| formula | system | functional | remark | infrared intensity (per cell, field normal to the surface) [km/mol] |
|---|---|---|---|---|
| hydroxylated α-cristobalite SiO2(101) (single silanols, 4.9 OH/nm²) | band of the rock of CH2 bonded to two C (the lower in wavenumber of 2 such; one mode per cell) at the reacting site after the step O-H* + Ir(MeCp)(chd) → O-Ir(chd)* + MeCpH (chd = 1,3-cyclohexadiene), cell area 1.6 nm² | rev-vdW-DF2 | not checked against measurements; the product may have lower forms | 0.9 |
| otherwise hydrogen-terminated Si(110) surface | band of the bend of SiH bonded to three Si (4 modes per cell) beside the reacting site before the step PH3(g) → PH2* + H* (at two bonded surface atoms (bare Si and bare Si)), cell area 1.3 nm² | r2SCAN+rVV10 | not checked against measurements | 2.4 |